DFT results

r2SCAN+rVV10 run on near-interface oxygen interstitial in a-HfO2/ML-MoS2, 0.0 Å into the monolayer MoS2 from interface 2, bonded to 1 Hf + 1 S at charge 0, bonded to 1 Hf + 1 S at charge -2 (remark: one site in one model; shallow levels aren't counted; includes a wider rearrangement of the stack) finished: stable charge with the Fermi level at the VBM of monolayer MoS2 = 0.00 e, stable charge with the Fermi level at the CBM of monolayer MoS2 = -2 e
TASK run on Mo_Al substitutional defect near the interface of amorphous Al2O3 on 1L MoS2, a-Al2O3 side, 2.0 Å from interface 1, site with 4 O nearest neighbors (remark: one site in one model; shallow levels aren't counted; includes a wider rearrangement of the stack; the defect moves or rebonds away from this site) finished: stable charge with the Fermi level at the VBM of monolayer MoS2 = 3 e, stable charge with the Fermi level at the CBM of monolayer MoS2 = 2 e